At the DFT (r2SCAN) level, CuCeLaO4 (Cmcm) (remark: doubtful: it includes the strain energy of another functional's geometry) shows an energy of mixing from La2CuO4 and Ce2CuO4 in the I4/mmm structure of -33.87 meV/atom.